DFT results

Task: estimate the LAK on r2SCAN geometries result for an O atom (bonded to 4 In; 2.85 Å from the defect) at an O vacancy holding one H (charge +1; as H on metal; the missing O was bonded to 3 In; nearest metals In at 2.1 Å, In at 2.3 Å, In at 2.4 Å, Zn at 3.1 Å and In at 3.8 Å) in a-In-Zn-O (cation ratio In:Zn = 5:1) (remark: such values missed their lab check; a learned potential made the glass).
Answer: NQCC C_Q for ¹⁷O 2.47 MHz

Q: What does LDA give for 1L-TiOBr<sub>2</sub> in the NbOI<sub>2</sub>-type phase (polar initial guess, then relaxed) (remark: not checked against measurements)?
A: The unit-cell length along the metal–oxygen chain direction is 3.693 Å, the periodicity along the halogen-bridged axis is 7.131 Å, the distance between the top and bottom atomic planes is 3.60 Å, the metal–metal dimerization (long minus short M–M distance across the halogen bridges) is 0.000 Å, the in-plane 2D polarization is 162 pC/m and the Z<sub>eff</sub> per metal atom over its polar displacement is 10.0 e.

Q: What does LAK on r2SCAN geometries give for 2H-CdSe (P6₃mc) with Cl substituting for 1.39% of the Se, 2.4×10²⁰ cm⁻³ (without spin-orbit coupling, r2SCAN+rVV10 cell size and shape kept as before doping, periodically spaced neutral dopants) (remark: the same calculation in HSE06 missed its lab check)?
A: The BM shift (undoped host, RBA, same electron density n) is 0.829 eV, the m*<sub>opt</sub> (undoped host, rigid bands, same electron concentration) is 0.269 mₑ and the unscreened plasma energy E<sub>p</sub> for an equal density of conduction electrons in the frozen band structure of the undoped crystal is 1.12 eV.

Task: estimate the r2SCAN+rVV10 result for the reaction CBr4(g) → CBr3* + Br* (dissociative adsorption; CBr3 goes to the Sb atom and Br to the Ga atom) at two bonded surface atoms (bare Ga and bare Sb) on clean (110)-oriented GaSb surface (lateral cell area of 1.58 nm²) (remark: not checked against measurements).
Answer: binding energy before reaction (negative if bound) -0.61 eV and E(product) − E(separated reactants) -2.40 eV

Task: estimate the r2SCAN+rVV10 result for the Ag(100) surface carrying 0.8 adsorbed fluorine atoms per nm², with no termination before adsorption (A = 1.33 nm² per surface cell) (remark: from a provisional projection).
Answer: average F–Ag ICOHP of added F bonded to 4 Ag -0.54 eV and mean F-Ag bond order (ICOBI) for added F bonded to 4 Ag 0.08

Task: estimate the r2SCAN ΔSCF on HSE06 geometries result for an O atom (bonded to 2 Al at 1.69 to 1.70 Å with an angle of 136°; 3.7 Å from the defect's centre; 1.9 Å into the amorphous Al2O3 from the interface) at an O vacancy (charge +2; 4.2 Å into the amorphous Al2O3 from the interface) in a stack of amorphous Al2O3 on amorphous In3GaZn2O8 (remark: atoms' shifts narrowly missed their lab check; one small model of the interface; includes a wider rearrangement of the stack; an unsure alignment).
Answer: O 1s CLS vs. mean BE inside defect-free a-Al<sub>2</sub>O<sub>3</sub> -0.99 eV

Q: What does r2SCAN+rVV10 give for the band of the bend of OH bonded to two Al (the highest in wavenumber of 3 such; 2 modes per cell) at the reacting site after the step Ru(dmbd)(CO)3 → Ru(dmbd)(CO)2* + CO (dmbd = 2,3-dimethylbutadiene) on hydroxylated α-Al2O3(0001), with 15.3 bridging OH per nm² (1.4 nm² cell) (remark: such values missed their lab check in r2SCAN+rVV10; the product may have lower forms)?
A: The ω<sub>harm</sub> (lowest mode of the band) is 921 1/cm and the harmonic vibrational frequency of the band's highest mode is 935 1/cm.

Q: What does PW6B95-D3(BJ)//ωB97X-D3(BJ) give for the post-reaction complex of the ligand exchange Ru(CH<sub>3</sub>)<sub>2</sub>Cl<sub>2</sub> + Al(CH<sub>3</sub>)<sub>3</sub> → Ru(CH<sub>3</sub>)<sub>3</sub>Cl + Al(CH<sub>3</sub>)<sub>2</sub>Cl in the gas phase (triplet spin state) (remark: not checked against measurements)?
A: The enthalpy change from the free reactants at 298 K is -154.5 kJ/mol.